Computed values

We ran ωB97X-D3(BJ) on gaseous Ti(GeH3)(NMe2)3 (name: tris(dimethylamido)(germyl)titanium) and found that its titanium–germanium distance is 2.596 angstrom, its center-to-ligand Ti-N separation is 1.871 angstrom, its θ(Ge–Ti–N) is 105 ° and its angle subtended at Ti by two N atoms is 114 °.